DFT results

| Formula | Symmetry | Case | Theory | Result |
|---|---|---|---|---|
| ScTaO₄ (scandium tantalate) | Cmc2₁ | (001) plane strained biaxially by +3%, remaining dimensions unchanged | PBE | computed energy band gap 3.16 eV |
| InGa₄AlAs₆ | R3 | - | PBEsol | formation enthalpy -0.30 eV per atom |
| Ti₂TaVO₈ | Cmm2 | - | PBEsol | a 6.511 Å; unit cell dimension b 6.549 Å; cell parameter along the c axis 5.931 Å; crystal density 5.983 g/cm3; mean distance to the closest neighbouring atom 1.950 Å |
| ErS₂ | P4/nmm | - | PBEsol | highest spin moment of any atom 2.646 Bohr magnetons |